DFT results

r2SCAN run on Zr2RhIr in Cmcm finished: absorption cross section per particle volume (C_abs/V) for a small sphere immersed in water, 400 to 700 nm = 13 μm²/μm³, absorption cross section per particle volume (C_abs/V) for a small sphere immersed in water, 700 to 1350 nm = 4.4 μm²/μm³